DFT results

| formula | symmetry | system | method | remark | result |
|---|---|---|---|---|---|
| diamond cubic Si | #227 | Au interstitial, charge 0, spin 1/2, about Td symmetry, nucleus: Si with 4 Si at 2.35 to 2.44 Å and 1 Au at 2.77 Å, 2.77 Å from the atom with the most spin, mean of 6 alike | PBEsol on HSE06 geometries | this charge is never the stable one; probably depends on the cell's size | N↑ − N↓ in the atom's Voronoi cell 0.013 electrons |
| TiN(111), with a full layer of O in the places of the next N, and H on one O in three versus methylated amorphous SiO2 (a model of SiOCH), with 2.8 Si-CH3 and 1.4 OH per nm² | - | initial uptake of tricarbonyl(trimethylenemethane)ruthenium after the inhibitor bis(dimethylamino)dimethylsilane (100 Pa; a full layer wherever it stays), precursor gas at 10 Pa | transition-state theory on rev-vdW-DF2//r2SCAN+rVV10 (no better than guessing on published processes) | this method missed its lab check on sticking probabilities; first steps on ideal surfaces, not a film's selectivity; one patch of a glass that a learned potential made; the slab may have a lower form; this approach missed its lab check on selectivity; uptake on SiOCH may be too high; uptake on oxidised TiN is rough | log₁₀(r(oxidised TiN)/r(SiOCH)), T = 250 °C 4.8 |
| amorphous InGaZnO4 | - | O atom (bonded to 1 In, 1 Ga and 1 Zn; 2.22 Å from the defect) at interstitial H (charge -1; as a hydroxyl; nearest metals In at 2.5 Å, In at 2.5 Å, In at 2.6 Å, Zn at 2.9 Å and Ga at 3.1 Å) | r2SCAN | such values missed their lab check; a learned potential made the glass; metals trap two of the electrons, and in HSE06 such forms are almost never as stable as charge +1; includes a lasting rearrangement of the glass | nuclear quadrupole coupling constant C_Q of ¹⁷O 4.44 MHz; quadrupolar asymmetry 0.57 |
| YAl3N4 | Cm | H on N's site, an ordered alloy, on the 2a site with 2 Al + 2 Y neighbours at a mean 1.99 Å, in the growth that favours it most, with chemical potentials relative to the elements of -0.71 eV for H and -2.89 eV for N | r2SCAN with HSE06 band edges | the host itself is unstable; the chemical potentials are unsure; not checked against measurements | formation energy in the +2 charge state with the Fermi level at the valence band maximum -4.02 eV; formation energy in the +1 charge state with the Fermi level at the valence band maximum -2.02 eV; formation energy in the 0 charge state with the Fermi level at the valence band maximum 0.54 eV; formation energy in the -1 charge state with the Fermi level at the valence band maximum 4.48 eV; formation energy in the -2 charge state with the Fermi level at the valence band maximum 8.75 eV; formation energy ΔE_f with the Fermi level at the center of the bandgap -0.31 eV |
| gaseous AlBr3(NHMe2) | - | name: tribromo(dimethylamine)aluminium | ωB97X-D3(BJ) | - | Hirshfeld charge q(Al) 0.33 e; Hirshfeld charge on each Br atom -0.23 e; Hirshfeld charge on the dimethylamine ligand 0.34 e |
| β-Si3N4 | - | defect pair of a Mg-for-Si substitution and the N vacancy, 3-fold Si-coordinated N site, mean distance 1.74 Å, total magnetic moment 1 μB for q = -2 and 0 μB for q = -3 | r2SCAN | the pair isn't bound at some charges; this method missed its lab check | (2-/3-) charge transition level above the VBM 4.32 eV; (2-/3-) charge transition level below the CBM 0.67 eV |
| gas-phase reaction GeCl3(NEt2) → GeHCl3 + EtN=CHMe | - | - | transition-state theory on PBE0-D3(BJ) | not checked against measurements | lg(k∞/s⁻¹) at T = 200 °C -16.2; lg(k∞/s⁻¹) at T = 300 °C -11.1; lg(k∞/s⁻¹) at T = 400 °C -7.5 |
| amorphous SiO2 with 4.1 OH per 100 Å² of surface | - | reaction Ru(tmm)(CO)3 → Ru(tmm)(CO)2* + CO (Ru(tmm)(CO)3 = tricarbonyl(trimethylenemethane)ruthenium) at a full inhibitor layer of (dimethylamino)trimethylsilane (bound by SiMe3(NMe2) + H* → SiC3H9* + C2H7N; 2.8 per nm²), less one molecule per cell,, 1.45 nm² slab cell, gas phase at 10 Pa | transition-state theory on ωB97M-V//r2SCAN+rVV10 | not checked against measurements; one patch of a glass that a learned potential made; the slab has a lower form; with estimated vibrations | lg(r_net / s⁻¹) per site, competing pathways excluded, T = 150 °C -14.6; lg(r_net / s⁻¹) per site, competing pathways excluded, T = 250 °C -12.2; lg(r_net / s⁻¹) per site, competing pathways excluded, T = 350 °C -10.5 |
| anatase TiO2:Dy (2 Dy replacing Ti, 1 O vacancy, 16-formula-unit cell) | - | lowest in energy of the arrangements tried, cell shape and volume relaxed, space group P1, parent anatase cell axes with a ≤ b | r2SCAN+rVV10 | not checked against measurements; the anatase cell is probably only metastable; functionals disagree on whether it's polar; the cell is polar, so this may be a frozen ferroelectric's response; includes local shifts around the defects | ionic polarisation using formal charges 3.1 μC/cm2 |
| NiSi | Pnma | free-standing 0.56 nm thick (001) film, 8 atomic layers, both faces Si-terminated and cut 0.59 Å above the next Ni layer, 300 K, current along [010] | r2SCAN | not checked against measurements; a slightly lower magnetic state may exist | ballistic conductance per unit width 6.47 G₀/nm; G_ballistic/A 0.900 ×10¹⁵ S/m²; area-normalized ballistic conductance relative to bulk 1.59; conductivity ratio σ/σ_bulk assuming equal, constant relaxation times 1.32 |
| amorphous In-Ga oxide (In:Ga = 2:1) | - | In atom (bonded to 5 O and 1 H; to 6 O without the defect; 2.33 Å from the defect) at an O vacancy holding two H (charge +2; as one H on metal and a hydroxyl; the missing O was bonded to 4 In; nearest metals In at 2.1 Å, In at 2.2 Å, In at 2.3 Å, In at 2.6 Å and In at 3.6 Å) | r2SCAN | not checked against measurements; a learned potential made the glass; without the cell's charged background, about 0.2 eV higher per unit of positive charge; with the core hole its sign may differ | In 1s binding energy shift in the initial-state approximation, relative to the In mean in the pristine film 0.54 eV; defect-induced initial-state shift in the In 1s binding energy of the same atom 0.77 eV |
| regular In-O bonding site near the all-amorphous interface of Al2O3 on InGaZnO4 | - | 2.0 Å into the amorphous InGaZnO4 from interface 1, total charge 0, reaction: In-O + H2 → In-H + H-O | r2SCAN+rVV10 + transition-state theory with a kT/h prefactor | one path at one site in one model; the bonds that change differ from those named; not checked against measurements | log10(k_f/s⁻¹) with zero-point energy correction at 125 °C 3.9; log10(k_f/s⁻¹) with zero-point energy correction at 400 °C 7.8; log10(k_rev/s⁻¹) with zero-point energy correction at 125 °C -1.9; log10(k_rev/s⁻¹) with zero-point energy correction at 400 °C 4.4 |
| polar orthorhombic (Pca21) Hf0.5Zr0.5O2 with Mg on 3.12% of the cation sites and compensating vacancies on 1.56% of the O sites | - | Zr16Hf15MgO63 SQS (one configuration), (001) film strained biaxially by +2%, collective polarization reversal, anions crossing the cation planes, Pbcm-mediated | HSE06 on r2SCAN+rVV10 geometries | not checked against measurements | energy barrier to polarisation reversal, ΔE_b 184.9 meV per formula unit |
| gaseous Ni(C2H4)(CO)3 | - | name: tricarbonyl(ethylene)nickel | ωB97M-V without VV10//ωB97X-D3(BJ) | - | net dipole moment 1.63 D |
| aqueous conversion of [In(C3H4N2)2(H2O)4]³⁺ (octahedral, singlet, ligand bound by 2 ring N, protonated at ring N ×2) to [In(C3H4N2)2(H2O)5]³⁺ (capped trigonal prismatic, singlet, ligand bound by 2 ring N, protonated at ring N ×2) | - | balanced by liquid water; ligand, in any protonation state: pyrazole | ωB97M-V/SMD//B3LYP-D4 with 12 explicit outer waters and a learned potential's vibrations | not checked against measurements; unsure by about 10 kJ/mol | standard Gibbs free energy change at 25 °C 17.0 kJ/mol |
| gaseous GaCl3(NHMe2) | - | name: trichloro(dimethylamine)gallium | B2GP-PLYP-D3(BJ)//ωB97X-D3(BJ) | not checked against measurements | ionization energy without geometry relaxation 10.71 eV; adiabatic ionisation potential (AIP) for forming the cation as weakly bound fragments 9.44 eV; adiabatic electron affinity 0.48 eV; vertical detachment energy (VDE) of the anion 2.32 eV |
| Li + Mg system (two neutral atoms in free space) | - | lowest electronic state found, positive when Mg carries the partial positive charge | scalar-relativistic r2SCAN | - | dipole moment at R = 0.6 Å 0.39 D; dipole moment at R = 0.7 Å 0.23 D; dipole moment at R = 0.8 Å -0.05 D; dipole moment at R = 0.9 Å -0.37 D; dipole moment at R = 1 Å -0.69 D; dipole moment at R = 1.1 Å -0.97 D |
| IrAl | Pm-3m | free-standing 1.06 nm thick (110) film, 5 atomic layers, with 7.9 O atoms/nm² adsorbed in an ordered layer on the top face | r2SCAN | - | relaxed interlayer spacing d_1,2 (layers numbered from the top) 2.220 angstrom; relaxed interlayer spacing d_2,3 (layers numbered from the top) 2.086 angstrom; relaxed interlayer spacing d_3,4 (layers numbered from the top) 2.116 angstrom |
| loss of one Cl atom from adsorbed SiCl2F2 to the surface, forming SiClF2* and Cl*, on Si-terminated TaSi2(10-12) | - | - | r2SCAN+rVV10//rev-vdW-DF2 | not checked against measurements | surface reaction energy ΔE, each adsorbate in its own cell -0.95 eV |
| gas-phase reaction Al(N(CH3)2)2F → Al(N(CH3)2)(CH3N)F + CH3 | - | - | a collision-limit estimate on CCSD(T)//PBE0-D3(BJ) with Lindemann falloff | not checked against measurements | log10 of the upper-bound rate coefficient in s⁻¹ (300 °C, 100 Pa N2 buffer gas) -13.4 |
| NbIr | #51 | r2SCAN-optimized geometry with lattice parameters b < c < a | HSE06 + Boltzmann transport with a constant relaxation time | the same calculation in r2SCAN missed its lab check on Hall coefficients for a constant mean free path | 295 K ordinary Hall coeff. (low field, B along a, − for electrons, + for holes) 1.14 ×10⁻¹⁰ m³/C; ordinary Hall coefficient for B ∥ b and ω_cτ ≪ 1 at 295 K (R_H < 0 for electrons) 1.58 ×10⁻¹⁰ m³/C; low-field ordinary Hall coeff. (295 K, B ∥ c, n-type negative) 0.853 ×10⁻¹⁰ m³/C; direction-averaged initial slope dρ_H/dB of the ordinary Hall resistivity at 295 K (negative if electron-like) 1.19 ×10⁻¹⁰ m³/C |
| Na (single atom) / free-standing pristine 1L 1T-TiS2 | - | at its adsorption site | r2SCAN+rVV10 | - | Bader partial charge of sodium 0.90 e; Hirshfeld moment on Na 0.00 μ_B; total magnetic moment 0 μ_B; shortest Na–S interatomic distance 2.73 angstrom |
| clean GaN(10-10) slab | - | Cl atom (bonded to Ga of the surface) of the adsorbed product of the step HfCl4 → HfCl3* + Cl*, surface coverage 1.01 nm⁻² | r2SCAN+rVV10 | the product may have lower forms | Cl–Ga bond length to the surface 2.19 angstrom; perpendicular height above the outermost heavy atom of the adsorbate-free substrate 2.1 angstrom |
| Rb + Re system (two neutral atoms in free space) | - | lowest-energy electronic state found | scalar-relativistic r2SCAN | - | energy of the second-lowest electron configuration found relative to the lowest at r = 2.6 Å 0.35 eV; energy of the second-lowest electron configuration found relative to the lowest at r = 2.8 Å 0.25 eV; energy of the second-lowest electron configuration found relative to the lowest at r = 3 Å 0.18 eV |
| (-111)-oriented monoclinic ZrO2 after surface hydroxylation (4.5 × 10¹⁴ OH/cm² in bridging sites) | - | C atom (in C2H5S; bonded to 3 H and C) of reacted EtSH (split into C2H5S (on Zr) and H (on O)), surface coverage 0.75 nm⁻² | r2SCAN+rVV10 | other products may be lower | bond distance R(C–H) 1.09 angstrom; C–C bond length 1.52 angstrom; perpendicular height above the outermost heavy atom of the adsorbate-free substrate 1.8 angstrom |
| the reaction CH2CHCHCH* + O* → CH2CHCHC* + OH* on Ru(10-11) | - | - | RPBE//rev-vdW-DF2 | - | activation energy relative to the separately adsorbed reactants 1.06 eV |
| elementary step CH2OH* → CH2* + OH* on Al-terminated γ-phase TiAl(110) | - | - | rev-vdW-DF2 | not checked against measurements | surface reaction energy ΔE, each adsorbate in its own cell -1.86 eV |
| aqueous cleavage of the Si-Si bond of Si(OH)-Si at a corner of a ten-atom cage cut from silicon and capped with H, as on a (111) face (a cluster model of silicon) by HF | - | 1 M etchant, 3 more waters treated explicitly, associative channel | PBE0-D3(BJ)/SMD//B3LYP-D4 | this method missed its lab check; rough, as its top isn't a saddle | largest free energy barrier at 25 °C measured from the reactants or any preceding minimum 92.7 kJ/mol; decadic logarithm of the Eyring–Polanyi rate per bond in s⁻¹ at 25 °C with etchant at 1 mol dm⁻³ -3.5 |
| HfO2(-111) (monoclinic, hydroxylated, 2.3 terminal OH nm⁻² + 2.3 bridging OH nm⁻²) | - | Si atom (in Cl5Si2; bonded to 2 Cl and Si, and to 2 O of the surface) of the adsorbed product of the step O-H* + Si2Cl6 → O-Si(SiCl3)Cl2* + HCl (SiCl3 = trichlorosilyl), surface coverage 0.76 nm⁻² | r2SCAN ΔSCF on r2SCAN+rVV10 geometries | its lab check passed, but had no case like this; the product may have lower forms | binding energy E_b of the silicon 2p3/2 level with respect to the vacuum level of the surface without adsorbates (calibrated to one measured line) 106.85 eV |
| the aqueous reaction HBr + Zn(OH)(OZn(OH)(H2O)2)(H2O)2 → ZnBr(OH)(H2O)2 + Zn(OH)2(H2O)2 | - | undissociated molecules at 1 mol/L in pure water, no explicit solvent | DLPNO-CCSD(T)/CBS//B3LYP-D4 plus ωB97M-V/SMD solvation | checked against only a few measurements | Gibbs free energy of reaction at 25 °C -74.1 kJ/mol |
| ZB InP | - | I-for-P substitution, q = +2, no scattering by free electrons or holes | PBEsol (partly with r2SCAN force constants) + T-matrix and Boltzmann transport | the same calculation in r2SCAN missed its lab check on dopants that give free carriers; the defect's scattering is probably a little low | defect density required to reduce the lattice thermal conductivity by 10% at 300 K 9.8e+17 cm^-3; defect density required to reduce the lattice thermal conductivity by 50% at 300 K 2.4e+19 cm^-3 |
| amorphous oxide of In and Ga in the atomic ratio 3:1 | - | O atom (bonded to 2 In and 1 Ga; 3.00 Å from the defect) at an O vacancy holding one H (charge -1; as H on metal; the missing O was bonded to 4 In; nearest metals Ga at 1.6 Å, In at 2.2 Å, In at 2.3 Å, In at 2.6 Å and In at 3.7 Å) | r2SCAN | not checked against measurements; a learned potential made the glass; it may ionize in a larger cell; metals trap two of the electrons, and in HSE06 such forms are almost never as stable as charge +1; without the cell's charged background, about 0.2 eV higher per unit of positive charge; with the core hole its sign may differ | O 1s binding energy shift in the initial-state approximation, relative to the O mean in the pristine film 0.06 eV; defect-induced initial-state shift in the O 1s binding energy of the same atom -0.03 eV |